Simulation summary

Within derived from AMSET without the carriers' screening of phonons (r2SCAN's bands fitted to HSE06's, with spin-orbit coupling), and from the phonons' Boltzmann equation (r2SCAN+rVV10), ordered Mg0.75Cd0.25O in Pmn2_1 is found to have a peak figure of merit with electrons at 900 K for the lattice scaled from 300 K of 0.0355.